Computed values

## orthorhombic molybdenum trioxide, Ar interstitial
HSE06 results
distance from the Ar atom to its nearest neighbour, O (charge +2): 2.39 Å
distance from the Ar atom to its nearest neighbour, O (charge 0): 2.56 Å
distance from the Ar atom to its nearest neighbour, O (charge -1): 2.60 Å